Calculated properties

1. CsZn4(BO3)(PO4)2 (space group P21/m): DFT-r2SCAN highest polar longitudinal optical phonon frequency 1326 cm⁻¹
2. ScP5 (space group P2_1/m, monoclinic): DFT-r2SCAN highest polar longitudinal optical phonon frequency 488 cm⁻¹
3. TlFeSe2 (space group C2/m, monoclinic): r²SCAN+rVV10 and HSE06 highest polar longitudinal optical phonon frequency 300 cm⁻¹
4. Cd2SnGeP4 (space group I-4, tetragonal): DFT-r2SCAN highest polar longitudinal optical phonon frequency 377 cm⁻¹
5. LuBi2O4Cl (space group P4/mmm, tetragonal): DFT-r2SCAN highest polar longitudinal optical phonon frequency 560 cm⁻¹
6. epsilon-GaTe (space group P-6m2): r²SCAN and r²SCAN+rVV10 highest polar longitudinal optical phonon frequency 203 cm⁻¹
7. Ba2GeTe2S2 (space group P2_1/m, monoclinic): r²SCAN and r²SCAN+rVV10 highest polar longitudinal optical phonon frequency 390 cm⁻¹
8. InGaAlSb3 (space group Imm2, orthorhombic): r²SCAN and r²SCAN+rVV10 highest polar longitudinal optical phonon frequency 329 cm⁻¹